Calculations on CsAlSiO4 (Pnma) with r2SCAN yield a magnetization M of 0.00 μB/atom.